compound; system; method; remark; result
Al impurity at the Σ7 (21-30)[0001] symmetric tilt grain boundary in hexagonal close-packed Ru; area per solute atom of 0.61 nm²; DFT (PBEsol); "only its sign in r2SCAN was checked against measurements; the host has moments that may be an artifact"; ΔW_sep per solute atom (Rice-Wang), solute at the most stable site of either fracture surface, negative for embrittlement -0.85 eV
amorphous phase of In-Ga-Zn-O with 3:1:2 cation stoichiometry; "In atom (bonded to 6 O; to 5 O without the defect; 3.66 Å from the defect) at interstitial H (charge +1; as a hydroxyl; nearest metals In at 2.6 Å, In at 2.6 Å, In at 2.7 Å, In at 3.1 Å and In at 3.3 Å)"; r2SCAN meta-GGA; "not checked against measurements; a learned potential made the glass; without the cell's charged background, about 0.2 eV higher per unit of positive charge; with the core hole its sign may differ"; "initial-state In 1s core-level shift (CLS) from the mean In binding energy in the defect-free film -0.28 eV; initial-state contribution to the In 1s binding energy shift, referenced to the same atom with no defect present 0.05 eV"
unsupported 5-cation-layer (111) slab cleaved from ferroelectric o-HfO2 (Pca21); polarization along c, chlorine substituted for oxygen 2:1 on both surfaces, 1 O replaced per surface per 45 Å² cell; r2SCAN+rVV10; not checked against measurements; "avg. cation Bader charge, cation layer no. 1 from positive polar face 2.61 e; avg. cation Bader charge, cation layer no. 2 from positive polar face 2.66 e; avg. cation Bader charge, cation layer no. 3 from positive polar face 2.66 e; avg. cation Bader charge, cation layer no. 4 from positive polar face 2.67 e; avg. cation Bader charge, cation layer no. 5 from positive polar face 2.63 e"
gaseous Ge(SiH3)Cl3; -; PBE0-D3(BJ); -; "Ge-Si bond length (central atom to ligand) 2.377 Å; Ge-Cl bond length (central atom to ligand) 2.142 Å; intrinsic atomic orbital (IAO) charge of the central Ge atom 0.78 e; q_Bader(Ge), central atom 1.11 e"